Compound & Case & Functional & Remark & Result \\
\hline
ZrF3* → ZrF2* + F* step on Al-terminated D0₂₃-ZrAl3(110) & - & r2SCAN+rVV10//rev-vdW-DF2 & the same calculation in rev-vdW-DF2 missed its lab check & activation barrier from the adsorbed reactant 0.81 eV \\
α-cristobalite SiO2(101) slab with 4.9 single Si–OH groups per square nanometer of surface & reaction O-P(NMe2)2* + H2O → O-P(NMe2)(OH)* + HNMe2 (co-reactant's ligand exchange; following O-H* + P(NMe2)3 → O-P(NMe2)2* + HNMe2; the grafted P is bonded to one O of the surface), 1.63 nm² surface cell & transition-state theory on r2SCAN+rVV10 & this method missed its lab check on barriers; a higher saddle may lie on the way; a lower path may exist & log10 of the rate of crossing the barrier in s⁻¹ (from the gas at 1 Torr, per free site, 100 °C) -8.9; log10 of the rate of crossing the barrier in s⁻¹ (from the gas at 1 Torr, per free site, 200 °C) -6.4; log10 of the rate of crossing the barrier in s⁻¹ (from the gas at 1 Torr, per free site, 300 °C) -4.7; log10 of the rate of crossing the barrier in s⁻¹ (from the gas at 1 Torr, per free site, 400 °C) -3.5; log10 of the rate constant of crossing the barrier in s⁻¹ (from the adsorbed state, 100 °C) -8.2; log10 of the rate constant of crossing the barrier in s⁻¹ (from the adsorbed state, 200 °C) -3.6 \\
a-In-Zn-O (cation ratio In:Zn = 5:1) & In atom (bonded to 5 O; 2.85 Å from the defect) at interstitial H (charge +1; as a hydroxyl; nearest metals Zn at 2.4 Å, In at 2.7 Å, In at 2.8 Å, In at 3.0 Å and In at 3.5 Å) & DFT (r2SCAN) & not checked against measurements; a learned potential made the glass; without the cell's charged background, about 0.2 eV higher per unit of positive charge; with the core hole its sign may differ & initial-state In 1s binding-energy shift (relative to its element's mean in the defect-free film) -0.06 eV; initial-state In 1s binding-energy shift (relative to the same atom without the defect) 0.26 eV \\
diamond (carbon) & Cl_C center, spin-polarized, total moment 2 μB at charge state -1 and 1 μB at charge state -2 & hybrid DFT (HSE06) & such values missed their lab check & emission width at 0 K (hole capture at charge -2) 0.26 eV \\
SiH3SiH2/Si-terminated Mo3Si(110) with an F precoverage of 14.8 nm⁻² & 1.35 nm² surface supercell & rev-vdW-DF2 & this method missed its lab check on clean surfaces; the surface itself rearranges; the layer rearranges into a higher form than its reference, and a lower one may exist; an adsorbate has partly split; the layer has a lower arrangement that the search missed; may include a further rebuilding of the surface & change in adsorption energy from the clean surface (positive if weaker) 1.81 eV \\
decomposition of surface-bound N2O to surface-bound N2 and O on Mo(110) with 8.9 coadsorbed Cl atoms per nm² & 1.12 nm² surface supercell & harmonic transition-state theory on RPBE//rev-vdW-DF2 & the layer rearranges into a higher form than its reference, and a lower one may exist; the barrier may be far too high, as the path may not begin at the reactant's lowest pose & log10 of the backward rate constant in s⁻¹ (300 °C, per site at unit coverages) -25.0 \\
hydroxylated m-HfO2(-111) with 2.3 terminal and 2.3 bridging OH groups per nm² & band of the bend of OH bonded to two Hf (the higher in wavenumber of 2 such; 2 modes per cell) at the reacting site before the step O-H* + ZrCl4 → O-ZrCl3* + HCl, 1.3 nm² supercell & DFT (PBEsol) & not checked against measurements & infrared intensity (per cell, field normal to the surface) 0.7 km/mol \\
a-In-Ga-O (cation ratio In:Ga = 2:1) & Ga atom (bonded to 5 O; 3.74 Å from the defect) at interstitial H (charge +1; as a hydroxyl; nearest metals In at 2.5 Å, In at 2.5 Å, In at 2.8 Å, In at 3.0 Å and In at 3.1 Å) & HSE06 on r2SCAN geometries & such values missed their lab check; a learned potential made the glass & quadrupole coupling C_Q of ⁷¹Ga 8.1 MHz \\